First-principles data

Within PBEsol, CoNiZnGa (I-4m2) is found to have a mass per unit volume of 9.136 g cm⁻³, an average nearest-neighbor distance ⟨d_NN⟩ of 2.462 angstrom, an a-axis lattice constant of 4.024 angstrom, a lattice constant c of 5.674 angstrom and an average of the 12 shortest interatomic distances from the Ga site of 2.588 angstrom.
Hf2ZrWN4 (hafnium zirconium tungsten nitride) (Pmm2) was studied in r²SCAN, where its mass per unit volume equals 12.70 g cm⁻³, its average nearest-neighbor distance ⟨d_NN⟩ equals 2.223 angstrom, its a-axis lattice constant equals 3.054 angstrom, its unit cell dimension b equals 5.560 angstrom, its lattice constant c equals 5.299 angstrom and its average of the 6 shortest interatomic distances from the W site equals 2.202 angstrom.
intermetallic AgAl5 (Pmmm) was studied in r²SCAN, where its mass per unit volume equals 4.140 g cm⁻³, its average nearest-neighbor distance ⟨d_NN⟩ equals 2.813 angstrom, its a-axis lattice constant equals 2.813 angstrom, its unit cell dimension b equals 3.975 angstrom, its lattice constant c equals 8.710 angstrom and its mean first-shell distance at the Al site equals 2.837 angstrom.
intermetallic Ba2SrCaCd (P4/mmm) was studied in r²SCAN, where its mass per unit volume equals 3.070 g cm⁻³, its average nearest-neighbor distance ⟨d_NN⟩ equals 3.496 angstrom, its a-axis lattice constant equals 6.689 angstrom, its lattice constant c equals 6.224 angstrom and its average of the 6 shortest interatomic distances from the Cd site equals 3.267 angstrom.
ordered BaLaCuS2Te0.5Se0.5 (Amm2) was studied in HSE06, where its mass per unit volume equals 4.956 g cm⁻³, its average nearest-neighbor distance ⟨d_NN⟩ equals 2.629 angstrom, its a-axis lattice constant equals 11.41 angstrom, its unit cell dimension b equals 4.214 angstrom, its lattice constant c equals 14.14 angstrom and its mean Se–neighbor distance (2 nearest neighbors) equals 2.584 angstrom.
Within HSE06, ordered Mg0.25Cd0.5Zn0.25S (Pm) is found to have a mass per unit volume of 3.942 g cm⁻³, an average nearest-neighbor distance ⟨d_NN⟩ of 2.427 angstrom, an a-axis lattice constant of 6.585 angstrom, a unit cell dimension b of 4.035 angstrom, a lattice constant c of 7.018 angstrom and a β angle of the conventional unit cell of 90.12 °.
ordered SnSSe0.5Te0.5 (P3m1) was studied in r²SCAN+rVV10, where its mass per unit volume equals 5.386 g cm⁻³, its average nearest-neighbor distance ⟨d_NN⟩ equals 2.692 angstrom, its a-axis lattice constant equals 3.803 angstrom, its lattice constant c equals 12.50 angstrom and its average of the 6 shortest interatomic distances from the Sn site equals 2.708 angstrom.
ordered TaAs0.25P1.75 (P1) was studied in r²SCAN, where its mass per unit volume equals 8.671 g cm⁻³, its average nearest-neighbor distance ⟨d_NN⟩ equals 2.473 angstrom, its a-axis lattice constant equals 4.751 angstrom, its unit cell dimension b equals 6.604 angstrom, its lattice constant c equals 6.857 angstrom and its mean nearest-neighbour distance of P equals 2.446 angstrom.